Calculated properties

YRh2Pt4AuAl4 [I4/mmm] by r2SCAN -> formation energy with respect to competing phases 17 meV/atom, N(EF) 0.23 per eV per atom
Co3Cu2O5 [Pc, No. 7] by r²SCAN+U -> formation energy with respect to competing phases 48 meV/atom
WHfO5 [P-1, No. 2] by r²SCAN+rVV10 -> formation energy with respect to competing phases 26 meV/atom, atomization energy per atom 7.15 eV atom⁻¹
La5Ru3In2 [I213] by r2SCAN -> formation energy with respect to competing phases -14 meV/atom, N(EF) 0.77 per eV per atom
InMoB2O6 [C2/c, No. 15] by r2SCAN -> formation energy with respect to competing phases 31 meV/atom
CuNi2PtO5 [P2/m] by r²SCAN+U -> formation energy with respect to competing phases 31 meV/atom
PbO2 [P4_2/nmc, No. 137] by r2SCAN -> formation energy with respect to competing phases 53 meV/atom, N(EF) 0.02 per eV per atom
RuIrO3 [Pm] by r2SCAN -> formation energy with respect to competing phases 70 meV/atom, atomization energy per atom 5.33 eV atom⁻¹, N(EF) 0.48 per eV per atom
Cu5O4 [Cmmm] by r²SCAN+U -> formation energy with respect to competing phases 87 meV/atom
Al5AuSi4 [Cmcm, No. 63] by r2SCAN -> formation energy with respect to competing phases 134 meV/atom
TaInF3 [P1, No. 1] by r2SCAN -> formation energy with respect to competing phases 42 meV/atom, atomization energy per atom 5.06 eV atom⁻¹
CaCuSnS2 [Pm] by r2SCAN -> formation energy with respect to competing phases 41 meV/atom